Computed values

formula & space group & theory & theoretical band gap [eV] \\
\hline
RbHS & Cmcm & HSE & 4.1 \\